First-principles data

Cd7STe6 in R3m, rhombohedral (-0.5% isotropic strain within the (0001) plane) was studied in DFT-r2SCAN, where its V/N equals 34 Å³ per atom.

Pb4ZnS4Se in R3m was studied in DFT-r2SCAN, where its calculated smallest valence-to-conduction band gap at the same k-point equals 1.028 eV.

MoCo3Si5 in P3m1, trigonal was studied in r2SCAN+rVV10, where its E_f equals -0.4 eV atom⁻¹.

MnCoZn2 in P4/mmm, tetragonal was studied in PET-OMat-S (machine-learned potential), where its V/N equals 13 Å³ per atom.

Zr2FeIr2CoAl2 in P-4m2, tetragonal was studied in DFT-HSE06, where its calculated energy band gap equals 0.0 eV.

Ga5PAs2Sb2 in I-4m2 was studied in HSEsol, where its electron band mass equals 0.06 m0.

IrRh6Zn in P4/mmm, tetragonal was studied in DFT-HSE06, where its calculated energy band gap equals 0.0 eV.

Within DFT-PBEsol, YGeTaO6 in P-31c, trigonal is found to have a static ε_r of 22.